trigonal VMoP2 (P-3m1); DFT-PBEsol; formation energy per atom -0.84 eV/atom